Q: What does vdW-DF-cx give for Pd2AuAg (space group C2/m) (at 15 GPa)?
A: The atomic volume is 14.7 A^3/atom.